{"formula": "A15 GeMo₃", "xc": "PBEsol+DMFT", "maximum dynamically screened moment of a d shell in the paramagnetic state [μB]": 0.065, "largest instantaneous d-shell magnetic moment [μB]": 1.748, "quasiparticle mass renormalisation": 1.101}
{"formula": "tetragonal Co₃GaSc₄", "sg": "P4/mmm", "xc": "PBEsol+DMFT", "maximum dynamically screened moment of a d shell in the paramagnetic state [μB]": 0.267, "largest instantaneous d-shell magnetic moment [μB]": 1.428, "quasiparticle mass renormalisation": 1.462}
{"formula": "MnCdSe2", "sg": "P-3m1", "case": "1 + 1 superlattice", "xc": "PBEsol+DMFT", "maximum dynamically screened moment of a d shell in the paramagnetic state [μB]": 4.772, "largest instantaneous d-shell magnetic moment [μB]": 4.796}
{"formula": "cubic GeNb₆Sb", "sg": "Pm3̄", "case": "superlattice period 1 + 1", "xc": "PBEsol+DMFT", "maximum dynamically screened moment of a d shell in the paramagnetic state [μB]": 0.106, "largest instantaneous d-shell magnetic moment [μB]": 1.734, "quasiparticle mass renormalisation": 1.116}
{"formula": "tetragonal MoV₄", "sg": "I4/m", "xc": "PBEsol+DMFT", "maximum dynamically screened moment of a d shell in the paramagnetic state [μB]": 0.271, "largest instantaneous d-shell magnetic moment [μB]": 1.901, "quasiparticle mass renormalisation": 1.296}
{"formula": "CrIr", "sg": "Pmma", "xc": "PBEsol+DMFT", "maximum dynamically screened moment of a d shell in the paramagnetic state [μB]": 0.310, "largest instantaneous d-shell magnetic moment [μB]": 2.040, "quasiparticle mass renormalisation": 1.281}
{"formula": "MgRu2CoC", "sg": "P4/mmm", "xc": "PBEsol+DMFT", "maximum dynamically screened moment of a d shell in the paramagnetic state [μB]": 0.472, "largest instantaneous d-shell magnetic moment [μB]": 1.500, "quasiparticle mass renormalisation": 1.513}
{"formula": "orthorhombic Co₂RuW", "sg": "Pmm2", "case": "superlattice period 3 + 3", "xc": "PBEsol+DMFT", "maximum dynamically screened moment of a d shell in the paramagnetic state [μB]": 0.392, "largest instantaneous d-shell magnetic moment [μB]": 1.558, "quasiparticle mass renormalisation": 1.417}
{"formula": "cubic CNb", "xc": "PBEsol+DMFT", "maximum dynamically screened moment of a d shell in the paramagnetic state [μB]": 0.068, "largest instantaneous d-shell magnetic moment [μB]": 1.653, "quasiparticle mass renormalisation": 1.056}
{"formula": "trigonal CMo₂", "sg": "P3̄m1", "xc": "PBEsol+DMFT", "maximum dynamically screened moment of a d shell in the paramagnetic state [μB]": 0.086, "largest instantaneous d-shell magnetic moment [μB]": 1.748, "quasiparticle mass renormalisation": 1.105}
{"formula": "triclinic Co₂FeMn₄Pd₄Pt", "sg": "P1", "case": "superlattice period 2 + 2", "xc": "PBEsol+DMFT", "remark": "not the ground state", "maximum dynamically screened moment of a d shell in the paramagnetic state [μB]": 3.773, "largest instantaneous d-shell magnetic moment [μB]": 3.892}
{"formula": "FeCo4Pd3", "sg": "I4/mmm", "xc": "PBEsol+DMFT", "maximum dynamically screened moment of a d shell in the paramagnetic state [μB]": 2.551, "largest instantaneous d-shell magnetic moment [μB]": 2.778}
{"formula": "rhombohedral NbS₄Ta", "sg": "R3m", "case": "superlattice period 1 + 1", "xc": "PBEsol+DMFT", "maximum dynamically screened moment of a d shell in the paramagnetic state [μB]": 0.144, "largest instantaneous d-shell magnetic moment [μB]": 1.671, "quasiparticle mass renormalisation": 1.045}
{"formula": "tetragonal BCr₂", "sg": "I4/mcm", "xc": "PBEsol+DMFT", "maximum dynamically screened moment of a d shell in the paramagnetic state [μB]": 0.209, "largest instantaneous d-shell magnetic moment [μB]": 1.913, "quasiparticle mass renormalisation": 1.247}
{"formula": "tetragonal Hf₃IrRu₂", "sg": "P4/mmm", "xc": "PBEsol+DMFT", "maximum dynamically screened moment of a d shell in the paramagnetic state [μB]": 0.090, "largest instantaneous d-shell magnetic moment [μB]": 1.463, "quasiparticle mass renormalisation": 1.063}
{"formula": "MoPt2", "sg": "Immm", "xc": "PBEsol+DMFT", "maximum dynamically screened moment of a d shell in the paramagnetic state [μB]": 0.137, "largest instantaneous d-shell magnetic moment [μB]": 1.788, "quasiparticle mass renormalisation": 1.080}
{"formula": "Nb3Te", "sg": "Pm-3n", "xc": "PBEsol+DMFT", "maximum dynamically screened moment of a d shell in the paramagnetic state [μB]": 0.082, "largest instantaneous d-shell magnetic moment [μB]": 1.737, "quasiparticle mass renormalisation": 1.102}
{"formula": "tetragonal CrGaRu₂Zn", "sg": "P4/mmm", "case": "superlattice period 1 + 1", "xc": "PBEsol+DMFT", "maximum dynamically screened moment of a d shell in the paramagnetic state [μB]": 1.516, "largest instantaneous d-shell magnetic moment [μB]": 2.481, "quasiparticle mass renormalisation": 2.255}
{"formula": "orthorhombic GaRuSc", "sg": "Imma", "xc": "PBEsol+DMFT", "maximum dynamically screened moment of a d shell in the paramagnetic state [μB]": 0.151, "largest instantaneous d-shell magnetic moment [μB]": 1.491, "quasiparticle mass renormalisation": 1.141}
{"formula": "orthorhombic CoPtRhW", "sg": "Ama2", "case": "superlattice period 1 + 1", "xc": "PBEsol+DMFT", "maximum dynamically screened moment of a d shell in the paramagnetic state [μB]": 0.417, "largest instantaneous d-shell magnetic moment [μB]": 1.525, "quasiparticle mass renormalisation": 1.411}
{"formula": "orthorhombic FeNbZr", "sg": "Pmmn", "case": "superlattice period 2 + 2", "xc": "PBEsol+DMFT", "maximum dynamically screened moment of a d shell in the paramagnetic state [μB]": 0.656, "largest instantaneous d-shell magnetic moment [μB]": 1.835, "quasiparticle mass renormalisation": 1.666}
{"formula": "orthorhombic CoPt₄Rh", "sg": "Cmme", "case": "superlattice period 2 + 2", "xc": "PBEsol+DMFT", "maximum dynamically screened moment of a d shell in the paramagnetic state [μB]": 1.629, "largest instantaneous d-shell magnetic moment [μB]": 1.951}
{"formula": "orthorhombic CrFePt₆", "sg": "Pmma", "case": "superlattice period 2 + 2", "xc": "PBEsol+DMFT", "maximum dynamically screened moment of a d shell in the paramagnetic state [μB]": 3.457, "largest instantaneous d-shell magnetic moment [μB]": 3.717}
{"formula": "orthorhombic Co₄NNi₄", "sg": "Pmm2", "case": "superlattice period 2 + 2", "xc": "PBEsol+DMFT", "maximum dynamically screened moment of a d shell in the paramagnetic state [μB]": 1.470, "largest instantaneous d-shell magnetic moment [μB]": 1.838, "quasiparticle mass renormalisation": 2.675}